Relaxed structures from a DFT study of these cases:
- N on Si's site with added H near the interface of SiO2 on Si(001) (model 2)
- N on Si's site near the interface of SiO2 on Si(001) (model 2)

They can include metastable forms and reference structures, such as a clean host or a free molecule. Learned potentials proposed many of the starting structures, and made any amorphous part.

A periodic cell (H7NO84Si166, charge +1, net moment 1 μB), relaxed in r2SCAN:
258
Lattice="12.1738 0 0 0 12.1738 0 0.0833 -0.0539 29.9199" pbc="T T T"
H 12.132 8.189 0.07
Si 9.053 6.93 0.188
Si 7.013 10.739 0.542
Si 4.121 5.264 0.666
O 7.854 7.921 0.677
Si 0.936 0.402 0.827
O 8.609 5.562 0.936
Si 10.055 2.999 1.091
O 3.94 6.819 1.082
Si 11.157 7.743 1.082
H 3.525 1.232 1.174
Si 4.915 1.756 1.233
Si 0.02 4.08 1.212
O 2.049 11.42 1.164
Si 10.907 11.635 1.27
Si 7.325 8.839 1.945
O 3.004 9.101 1.915
Si 6.155 0.048 2.223
Si 8.746 4.588 2.245
Si 1.143 2.333 2.305
Si 4.756 3.766 2.368
Si 3.569 7.653 2.433
Si 9.93 1.144 2.497
Si 12.063 6.058 2.457
Si 10.996 9.64 2.47
Si 2.522 10.565 2.473
Si 5.611 8.004 3.545
Si 6.753 4.269 3.551
Si 9.039 9.18 3.643
Si 4.369 11.499 3.638
Si 7.942 0.653 3.653
Si 2.977 3.008 3.683
Si 1.805 6.667 3.709
Si 10.292 5.454 3.837
Si 0.636 10.217 3.845
Si 11.661 1.813 3.887
Si 6.154 6.123 4.92
Si 3.701 1.169 4.993
Si 7.329 2.472 5.009
Si 4.958 9.719 5.044
Si 8.51 10.986 5.042
Si 2.419 4.836 5.062
Si 9.664 7.345 5.065
Si 0.064 12.104 5.149
Si 10.996 3.653 5.179
Si 1.247 8.425 5.179
Si 4.313 5.481 6.333
Si 1.921 0.566 6.436
Si 5.513 1.828 6.375
Si 9.133 3.028 6.449
Si 7.877 6.701 6.436
Si 3.121 9.098 6.434
Si 6.726 10.365 6.441
Si 10.357 11.536 6.435
Si 0.645 4.272 6.504
Si 11.524 7.893 6.463
Si 4.918 3.66 7.738
Si 6.119 0.013 7.781
Si 9.758 1.185 7.796
Si 1.289 2.401 7.792
Si 8.532 4.868 7.79
Si 12.184 6.092 7.838
Si 3.714 7.273 7.773
Si 7.309 8.531 7.799
Si 10.977 9.733 7.824
Si 2.512 10.925 7.81
Si 11.62 1.775 9.13
Si 3.109 3.04 9.14
Si 7.943 0.584 9.164
Si 6.715 4.25 9.16
Si 10.349 5.469 9.172
Si 1.865 6.723 9.152
Si 5.493 7.921 9.173
Si 9.136 9.131 9.162
Si 0.666 10.349 9.171
Si 4.323 11.575 9.172
Si 3.705 1.216 10.538
Si 7.312 2.395 10.517
Si 10.989 3.597 10.461
Si 2.503 4.881 10.476
Si 6.15 6.104 10.512
Si 9.768 7.322 10.514
Si 4.908 9.752 10.549
Si 0.064 -0.013 10.564
Si 1.28 8.535 10.555
Si 8.55 10.939 10.55
Si 9.166 2.979 11.825
Si 0.647 4.245 11.773
Si 1.908 0.607 11.944
Si 5.507 1.798 11.942
Si 4.321 5.494 11.86
Si 7.959 6.743 11.89
Si 11.579 7.959 11.877
Si 3.097 9.169 11.941
Si 6.73 10.346 11.925
Si 10.398 11.527 11.909
Si 8.592 4.842 13.11
Si 12.179 6.056 13.094
Si 9.748 1.172 13.239
Si 1.319 2.514 13.205
Si 4.959 3.692 13.242
Si 3.785 7.319 13.24
Si 7.395 8.566 13.316
Si 6.053 12.114 13.332
Si 11.01 9.74 13.353
Si 2.461 10.945 13.387
Si 1.815 6.731 14.364
Si 11.646 1.828 14.473
Si 6.839 4.293 14.544
Si 10.377 5.449 14.47
Si 7.898 0.568 14.633
Si 3.126 3.175 14.62
Si 5.617 7.873 14.68
Si 9.19 9.203 14.765
Si 0.625 10.356 14.795
Si 4.281 11.444 14.819
Si 11.041 3.628 15.809
Si 3.645 1.278 15.94
Si 7.421 2.486 15.906
Si 2.517 5.142 15.889
Si 9.589 7.149 15.893
Si 1.161 8.316 15.943
Si 12.163 0.155 16.026
Si 6.612 6.144 16
Si 4.883 9.474 16.235
Si 8.509 11.058 16.186
O 8.124 6.625 16.508
N 3.58 6.142 16.955
Si 5.435 2.228 17.126
Si 0.641 4.46 17.09
Si 9.4 2.67 17.21
Si 11.579 7.269 17.195
Si 3.17 7.897 17.196
Si 10.123 0.35 17.26
Si 1.798 0.882 17.358
O 4.893 3.746 17.548
Si 5.027 5.399 17.622
Si 6.72 10.233 17.61
O 12.14 5.829 17.732
H 2.167 11.888 18.198
O 5.756 1.316 18.444
Si 1.424 2.881 18.636
O 11.432 8.113 18.564
O 9.264 3.463 18.664
O 2.948 8.143 18.792
H 3.598 3.407 19.028
Si 5.872 11.958 19
O 9.999 10.218 19.073
O 5.181 5.642 19.218
O 8.86 7.968 19.334
Si 10.467 11.726 19.412
O 2.756 3.293 19.485
Si 10.297 8.707 19.522
Si 7.46 8.835 19.503
O 4.408 11.538 19.542
O 0.249 2.757 19.75
O 6.262 7.844 19.949
O 12.009 11.767 19.929
Si 8.93 3.28 20.246
O 6.862 11.935 20.281
O 7.878 2.076 20.39
Si 2.855 8.218 20.413
Si 5.39 6.606 20.51
O 9.519 0.055 20.627
H 7.703 9.732 20.643
O 2.269 0.053 20.848
O 8.241 4.566 20.942
O 1.363 7.908 20.933
O 3.186 9.706 20.915
Si 3.576 11.262 20.898
Si 8.035 0.593 21.004
O 3.95 7.168 21.004
O 10.939 8.74 20.992
O 10.239 2.882 21.099
Si 11.835 2.726 21.25
Si 0.708 12.13 21.255
O 6.125 5.824 21.728
Si 12.133 7.93 21.733
O 11.615 6.405 21.786
O 0.127 1.321 21.899
O 0.152 3.902 22.218
Si 7.253 4.763 22.227
O 4.473 11.552 22.206
O 0.631 10.959 22.335
H 7.881 0.523 22.458
O 6.585 3.348 22.682
Si 11.932 5.3 22.908
O 0.066 8.62 23.206
O 8.103 5.259 23.529
O 4.931 1.504 23.617
Si 12.178 10.194 23.596
O 1.031 5.826 23.73
Si 4.545 12.117 23.714
O 10.669 10.749 23.804
O 10.693 5.239 23.921
Si 6.039 2.596 24.019
O 3.096 11.895 24.406
Si 9.294 4.796 24.545
O 5.66 11.368 24.601
O 9.387 3.182 24.684
O 8.157 10.607 24.76
O 7.211 1.826 24.852
O 5.56 6.324 24.939
O 0.914 10.48 24.913
O 5.359 3.714 24.954
O 3.154 5.25 24.984
O 6.258 8.853 24.951
Si 9.665 11.098 25.024
O 9.572 0.541 25.209
Si 1.572 5.426 25.18
Si 6.674 10.366 25.333
Si 8.728 1.911 25.428
Si 4.665 5.07 25.443
Si 2.347 10.979 25.499
O 0.896 4.001 25.616
Si 5.977 7.572 25.876
O 3.272 9.713 25.9
O 9.12 5.484 26.009
O 1.223 6.64 26.198
O 10.251 10.209 26.242
O 2.88 2.481 26.428
Si 1.357 2.921 26.74
O 7.3 7.237 26.744
O 0.418 1.576 26.846
O 4.775 7.865 26.917
O 2.124 11.78 26.885
O 8.722 2.224 27.016
O 6.626 10.527 26.968
H 3.588 2.551 27.078
O 4.679 5.094 27.064
Si 8.22 6.011 27.246
Si 3.682 8.98 27.293
O 11.967 8.509 27.502
Si 1.04 7.438 27.592
Si 11.091 9.888 27.572
Si 0.874 0.241 27.678
O 7.263 4.778 27.716
O 11.979 11.217 27.86
O 2.37 8.302 27.95
O 5.396 2.879 28.066
O 1.227 3.688 28.144
Si 5.727 4.474 28.107
O 5.464 0.266 28.286
O 4.395 10.016 28.333
Si 5.801 10.841 28.352
O 9.273 0.156 28.508
Si 8.846 1.721 28.53
O 9.102 6.558 28.504
O 0.868 6.271 28.729
O 9.98 9.788 28.777
Si 5.836 1.653 29.041
O 1.263 0.735 29.179
O 7.428 1.801 29.298
Si 1.303 4.793 29.294
O 9.843 2.651 29.404
O 5.462 5.112 29.563
Si 9.376 11.097 29.593
O 2.851 4.781 29.813

A periodic cell (H7NO84Si166, charge +2), relaxed in r2SCAN:
258
Lattice="12.1738 0 0 0 12.1738 0 0.0833 -0.0539 29.9199" pbc="T T T"
H 12.139 8.182 0.073
Si 9.055 6.916 0.179
Si 7.01 10.731 0.533
Si 4.13 5.259 0.663
O 7.86 7.907 0.68
Si 0.938 0.393 0.824
O 8.614 5.549 0.932
Si 10.061 2.987 1.085
O 3.956 6.814 1.088
Si 11.158 7.731 1.075
H 3.527 1.226 1.176
Si 4.918 1.748 1.226
Si 0.027 4.068 1.202
O 2.048 11.41 1.169
Si 10.907 11.626 1.267
Si 7.327 8.833 1.936
O 3.003 9.09 1.926
Si 6.158 0.038 2.217
Si 8.752 4.576 2.241
Si 1.148 2.323 2.302
Si 4.763 3.757 2.364
Si 12.067 6.046 2.449
Si 3.576 7.644 2.434
Si 9.931 1.131 2.497
Si 10.994 9.625 2.465
Si 2.522 10.556 2.475
Si 6.758 4.259 3.549
Si 5.618 7.995 3.552
Si 9.037 9.17 3.647
Si 4.375 11.492 3.638
Si 7.943 0.642 3.653
Si 2.983 2.999 3.677
Si 1.804 6.653 3.709
Si 10.298 5.443 3.834
Si 0.629 10.208 3.847
Si 11.664 1.806 3.883
Si 6.161 6.112 4.919
Si 3.706 1.16 4.992
Si 7.333 2.462 5.008
Si 4.96 9.708 5.044
Si 8.51 10.976 5.043
Si 2.427 4.823 5.059
Si 9.668 7.332 5.06
Si 0.063 12.094 5.149
Si 11.004 3.644 5.179
Si 1.25 8.412 5.176
Si 4.315 5.474 6.333
Si 1.924 0.563 6.432
Si 5.517 1.822 6.375
Si 9.136 3.022 6.447
Si 7.877 6.694 6.44
Si 3.119 9.092 6.436
Si 6.726 10.36 6.447
Si 10.358 11.53 6.438
Si 0.65 4.267 6.503
Si 11.521 7.886 6.464
Si 4.925 3.654 7.737
Si 6.12 0.008 7.785
Si 9.761 1.18 7.796
Si 1.297 2.395 7.791
Si 8.541 4.861 7.79
Si 12.192 6.085 7.836
Si 3.716 7.264 7.773
Si 7.31 8.522 7.801
Si 10.978 9.723 7.827
Si 2.512 10.918 7.811
Si 11.624 1.776 9.126
Si 3.114 3.039 9.14
Si 7.946 0.584 9.164
Si 6.715 4.25 9.16
Si 10.35 5.469 9.171
Si 1.865 6.722 9.155
Si 5.488 7.919 9.177
Si 9.135 9.129 9.167
Si 0.669 10.347 9.171
Si 4.323 11.576 9.174
Si 3.712 1.218 10.541
Si 7.317 2.396 10.516
Si 10.997 3.596 10.459
Si 2.51 4.878 10.476
Si 6.154 6.101 10.514
Si 9.771 7.315 10.518
Si 0.07 -0.014 10.56
Si 1.281 8.531 10.558
Si 4.907 9.748 10.552
Si 8.552 10.939 10.551
Si 9.166 2.987 11.824
Si 0.648 4.248 11.774
Si 1.911 0.613 11.943
Si 5.513 1.807 11.947
Si 4.318 5.496 11.864
Si 7.955 6.745 11.894
Si 11.579 7.964 11.879
Si 3.094 9.172 11.945
Si 6.731 10.351 11.925
Si 10.405 11.533 11.904
Si 8.59 4.843 13.117
Si 12.181 6.058 13.095
Si 9.758 1.176 13.23
Si 1.327 2.517 13.206
Si 4.969 3.7 13.249
Si 3.789 7.319 13.244
Si 7.398 8.569 13.316
Si 6.058 12.117 13.332
Si 11.011 9.745 13.35
Si 2.463 10.951 13.386
Si 1.81 6.742 14.366
Si 11.648 1.838 14.474
Si 10.373 5.457 14.471
Si 7.91 0.572 14.626
Si 3.127 3.178 14.629
Si 6.836 4.31 14.566
Si 5.619 7.884 14.68
Si 9.195 9.212 14.764
Si 0.627 10.364 14.791
Si 4.285 11.453 14.82
Si 11.042 3.638 15.81
Si 3.646 1.28 15.947
Si 7.424 2.479 15.898
Si 2.526 5.15 15.887
Si 9.597 7.16 15.895
Si 1.161 8.327 15.944
Si 12.158 0.158 16.021
Si 6.617 6.171 16.025
Si 4.885 9.484 16.232
Si 8.511 11.062 16.185
O 8.132 6.65 16.515
N 3.581 6.152 16.949
Si 5.436 2.237 17.136
Si 0.643 4.47 17.09
Si 9.394 2.67 17.211
Si 11.584 7.281 17.199
Si 3.173 7.908 17.192
Si 10.125 0.351 17.264
Si 1.795 0.869 17.353
O 4.958 3.779 17.438
Si 5.022 5.403 17.631
Si 6.72 10.24 17.609
O 12.152 5.841 17.736
H 2.16 11.879 18.199
O 5.787 1.329 18.443
Si 1.417 2.859 18.619
O 11.429 8.133 18.56
O 9.254 3.462 18.662
O 2.949 8.146 18.787
Si 5.884 11.972 19.001
O 9.98 10.227 19.086
O 5.096 5.585 19.246
O 2.871 3.107 19.319
O 8.861 7.968 19.33
Si 10.468 11.729 19.419
Si 10.292 8.715 19.525
Si 7.445 8.812 19.485
O 4.416 11.559 19.538
O 0.236 2.79 19.735
H 3.104 3.935 19.748
O 6.253 7.783 19.858
O 12.014 11.765 19.922
Si 8.919 3.288 20.247
O 6.884 11.927 20.273
O 7.876 2.078 20.401
Si 2.855 8.236 20.41
Si 5.375 6.591 20.5
O 9.533 0.075 20.635
H 7.636 9.686 20.654
O 2.27 0.068 20.842
O 8.223 4.575 20.932
O 1.364 7.917 20.924
O 3.188 9.725 20.899
Si 3.58 11.281 20.892
Si 8.041 0.595 21.011
O 3.948 7.183 21.003
O 10.939 8.746 20.991
O 10.233 2.907 21.102
Si 0.709 -0.037 21.25
Si 11.827 2.74 21.241
O 6.114 5.83 21.726
Si 12.136 7.939 21.731
O 11.622 6.412 21.781
O 0.125 1.333 21.878
O 0.171 3.915 22.197
Si 7.245 4.768 22.226
O 4.476 11.561 22.201
O 0.634 10.972 22.337
H 7.88 0.516 22.463
O 6.574 3.355 22.682
Si 11.935 5.304 22.902
O 0.075 8.628 23.201
O 8.102 5.261 23.522
O 4.927 1.508 23.618
Si 12.181 10.202 23.595
O 1.032 5.826 23.728
Si 4.546 12.119 23.713
O 10.67 10.749 23.8
O 10.693 5.23 23.907
Si 6.038 2.597 24.02
O 3.098 11.893 24.404
Si 9.294 4.794 24.537
O 5.663 11.369 24.596
O 9.385 3.18 24.68
O 7.211 1.823 24.847
O 8.159 10.603 24.756
O 5.559 6.321 24.937
O 6.256 8.852 24.945
O 0.914 10.484 24.914
O 5.362 3.712 24.962
O 3.154 5.243 24.979
Si 9.666 11.096 25.02
O 9.573 0.539 25.207
Si 1.573 5.422 25.178
Si 6.675 10.363 25.326
Si 8.728 1.909 25.423
Si 4.664 5.068 25.444
Si 2.349 10.978 25.498
O 0.893 3.999 25.614
Si 5.978 7.571 25.871
O 3.271 9.709 25.899
O 9.124 5.484 26
O 1.226 6.636 26.197
O 10.253 10.207 26.24
O 2.881 2.473 26.406
Si 1.361 2.915 26.731
O 7.303 7.238 26.739
O 0.418 1.574 26.849
O 4.778 7.864 26.916
O 2.128 11.778 26.885
O 8.722 2.219 27.013
O 6.627 10.523 26.962
H 3.59 2.531 27.054
O 4.675 5.093 27.066
Si 8.22 6.009 27.235
Si 3.682 8.976 27.289
O 11.97 8.504 27.502
Si 1.043 7.433 27.589
Si 11.095 9.883 27.566
Si 0.875 0.236 27.676
O 7.264 4.776 27.707
O 11.98 11.213 27.862
O 2.373 8.295 27.951
O 5.399 2.876 28.062
O 1.251 3.68 28.14
Si 5.729 4.472 28.1
O 5.464 0.262 28.282
O 4.394 10.012 28.332
Si 5.798 10.837 28.34
O 9.274 0.148 28.507
Si 8.847 1.714 28.524
O 9.103 6.551 28.498
O 0.869 6.265 28.727
O 9.984 9.779 28.775
Si 5.839 1.65 29.033
O 1.264 0.728 29.18
O 7.431 1.793 29.298
Si 1.311 4.789 29.285
O 9.847 2.639 29.403
O 5.469 5.104 29.562
Si 9.378 11.087 29.585
O 2.853 4.782 29.824

A periodic cell (H7NO84Si166), relaxed in r2SCAN:
258
Lattice="12.1738 0 0 0 12.1738 0 0.0833 -0.0539 29.9199" pbc="T T T"
H 12.124 8.193 0.066
Si 9.054 6.94 0.194
Si 7.019 10.745 0.55
Si 4.115 5.266 0.668
O 7.849 7.929 0.672
Si 0.937 0.409 0.829
O 8.607 5.571 0.936
Si 10.053 3.009 1.095
O 3.923 6.822 1.073
Si 11.158 7.753 1.088
H 3.527 1.236 1.166
Si 4.915 1.762 1.238
Si 0.018 4.091 1.221
O 2.053 11.428 1.155
Si 10.91 11.643 1.27
O 3.007 9.109 1.9
Si 7.326 8.841 1.953
Si 6.156 0.056 2.228
Si 8.743 4.596 2.248
Si 1.142 2.34 2.307
Si 4.752 3.772 2.372
Si 3.565 7.66 2.429
Si 9.932 1.153 2.496
Si 12.061 6.069 2.464
Si 11.001 9.651 2.474
Si 2.525 10.572 2.469
Si 5.605 8.009 3.534
Si 6.751 4.278 3.553
Si 9.044 9.187 3.638
Si 4.365 11.503 3.635
Si 7.944 0.66 3.653
Si 2.973 3.015 3.688
Si 1.81 6.681 3.707
Si 10.29 5.463 3.838
Si 0.647 10.225 3.84
Si 11.66 1.817 3.89
Si 6.15 6.132 4.92
Si 3.699 1.175 4.992
Si 7.328 2.479 5.009
Si 4.96 9.726 5.042
Si 8.513 10.994 5.04
Si 2.412 4.848 5.064
Si 9.662 7.355 5.07
Si 0.068 12.112 5.148
Si 10.991 3.659 5.179
Si 1.246 8.436 5.183
Si 4.313 5.486 6.331
Si 1.921 0.568 6.438
Si 5.511 1.831 6.375
Si 7.88 6.706 6.43
Si 3.126 9.102 6.429
Si 6.727 10.367 6.434
Si 10.359 11.54 6.43
Si 9.133 3.031 6.451
Si 0.643 4.276 6.503
Si 11.53 7.898 6.46
Si 4.913 3.664 7.738
Si 6.122 0.017 7.776
Si 9.757 1.188 7.795
Si 1.284 2.405 7.791
Si 8.526 4.873 7.791
Si 12.177 6.096 7.839
Si 3.713 7.281 7.772
Si 7.31 8.537 7.796
Si 10.979 9.74 7.822
Si 2.517 10.931 7.808
Si 11.617 1.774 9.132
Si 3.106 3.04 9.14
Si 1.869 6.72 9.148
Si 7.941 0.582 9.163
Si 6.717 4.249 9.159
Si 10.351 5.468 9.171
Si 5.5 7.921 9.167
Si 9.141 9.13 9.155
Si 0.668 10.348 9.168
Si 4.325 11.574 9.169
Si 3.704 1.215 10.537
Si 7.308 2.394 10.519
Si 10.981 3.597 10.463
Si 2.497 4.881 10.478
Si 6.145 6.104 10.512
Si 9.766 7.325 10.51
Si 4.911 9.754 10.543
Si 8.551 10.939 10.547
Si 0.064 -0.013 10.563
Si 1.281 8.537 10.55
Si 9.165 2.973 11.827
Si 0.647 4.24 11.773
Si 1.906 0.602 11.944
Si 5.504 1.794 11.941
Si 4.326 5.488 11.858
Si 7.965 6.738 11.886
Si 11.583 7.951 11.873
Si 3.103 9.163 11.935
Si 6.73 10.342 11.923
Si 10.396 11.522 11.909
Si 8.59 4.84 13.11
Si 12.178 6.053 13.094
Si 9.745 1.167 13.241
Si 1.313 2.509 13.206
Si 4.954 3.686 13.245
Si 3.783 7.316 13.234
Si 7.394 8.562 13.311
Si 11.012 9.734 13.348
Si 6.05 12.109 13.33
Si 2.463 10.939 13.384
Si 1.822 6.718 14.361
Si 11.645 1.819 14.473
Si 6.841 4.284 14.541
Si 10.379 5.439 14.471
Si 7.893 0.559 14.632
Si 3.124 3.166 14.62
Si 5.618 7.864 14.676
Si 9.191 9.192 14.761
Si 0.625 10.345 14.792
Si 4.278 11.437 14.818
Si 11.037 3.618 15.813
Si 3.642 1.273 15.944
Si 7.416 2.478 15.907
Si 2.508 5.132 15.891
Si 9.588 7.141 15.89
Si 1.163 8.304 15.939
Si 12.163 0.145 16.024
Si 6.612 6.137 15.992
Si 4.881 9.466 16.231
Si 8.509 11.05 16.18
O 8.123 6.618 16.509
N 3.576 6.134 16.961
Si 5.432 2.22 17.123
Si 0.638 4.452 17.092
Si 9.397 2.66 17.206
Si 11.579 7.26 17.19
Si 3.17 7.889 17.192
Si 10.12 0.342 17.253
Si 1.794 0.872 17.358
O 4.893 3.739 17.557
Si 5.027 5.393 17.616
Si 6.719 10.225 17.603
O 12.133 5.82 17.739
H 2.156 11.877 18.201
O 5.755 1.31 18.446
Si 1.418 2.873 18.631
O 11.435 8.107 18.562
O 9.262 3.446 18.67
O 2.949 8.142 18.793
H 3.59 3.404 19.009
Si 5.873 11.951 18.993
O 10.002 10.213 19.078
O 5.189 5.642 19.215
O 8.862 7.962 19.334
Si 10.467 11.724 19.404
O 2.755 3.285 19.478
Si 10.3 8.7 19.517
Si 7.463 8.835 19.497
O 4.409 11.529 19.544
O 0.253 2.749 19.76
O 12.007 11.766 19.929
O 6.267 7.847 19.957
Si 8.931 3.271 20.249
O 6.86 11.929 20.279
O 7.875 2.072 20.41
Si 2.858 8.214 20.411
Si 5.394 6.605 20.505
O 9.519 0.053 20.623
H 7.711 9.728 20.64
O 2.27 0.049 20.853
O 8.245 4.562 20.944
O 1.367 7.902 20.939
O 3.185 9.701 20.92
Si 3.577 11.257 20.897
Si 8.034 0.582 21.003
O 3.953 7.165 21.004
O 10.94 8.73 20.991
O 10.24 2.877 21.106
Si 11.836 2.72 21.255
Si 0.706 12.126 21.253
O 6.127 5.821 21.727
Si 12.134 7.925 21.732
O 11.618 6.398 21.789
O 0.127 1.314 21.907
O 0.15 3.894 22.229
Si 7.256 4.763 22.226
O 4.474 11.549 22.206
O 0.63 10.951 22.331
H 7.882 0.5 22.458
O 6.587 3.349 22.687
Si 11.933 5.295 22.913
O 12.236 8.615 23.206
O 8.106 5.262 23.528
O 4.933 1.504 23.617
Si 12.177 10.191 23.594
O 1.033 5.824 23.732
Si 4.546 12.116 23.713
O 10.67 10.749 23.805
O 10.695 5.241 23.928
Si 6.04 2.596 24.021
O 3.097 11.898 24.406
Si 9.294 4.798 24.548
O 5.661 11.368 24.601
O 9.386 3.184 24.683
O 8.158 10.609 24.761
O 7.211 1.827 24.856
O 5.564 6.325 24.941
O 0.917 10.479 24.908
O 5.356 3.714 24.954
O 3.157 5.257 24.987
O 6.261 8.855 24.953
Si 9.666 11.1 25.025
O 9.573 0.543 25.207
Si 1.574 5.429 25.184
Si 6.675 10.368 25.338
Si 8.729 1.913 25.431
Si 4.667 5.072 25.446
Si 2.348 10.98 25.498
O 0.903 4.001 25.616
Si 5.979 7.574 25.879
O 3.275 9.716 25.898
O 9.118 5.486 26.011
O 1.223 6.643 26.2
O 10.253 10.21 26.241
O 2.883 2.491 26.453
Si 1.354 2.926 26.749
O 7.301 7.24 26.747
O 0.42 1.577 26.841
O 4.774 7.868 26.916
O 2.125 11.782 26.882
O 8.728 2.229 27.016
O 6.628 10.529 26.97
H 3.586 2.565 27.107
O 4.683 5.097 27.066
Si 8.221 6.014 27.254
Si 3.684 8.986 27.294
O 11.967 8.513 27.499
Si 1.04 7.442 27.596
Si 11.09 9.892 27.575
Si 0.876 0.245 27.68
O 7.263 4.781 27.718
O 2.37 8.309 27.947
O 11.981 11.22 27.854
O 5.395 2.882 28.067
O 1.201 3.695 28.147
Si 5.727 4.477 28.114
O 5.47 0.27 28.285
O 4.399 10.021 28.33
Si 5.808 10.845 28.362
O 9.273 0.163 28.507
Si 8.85 1.727 28.533
O 9.104 6.563 28.506
O 0.872 6.276 28.73
O 9.979 9.796 28.776
Si 5.835 1.657 29.047
O 1.264 0.742 29.176
O 7.429 1.811 29.295
Si 1.298 4.797 29.303
O 9.844 2.661 29.403
O 5.461 5.117 29.566
Si 9.377 11.106 29.599
O 2.856 4.774 29.796
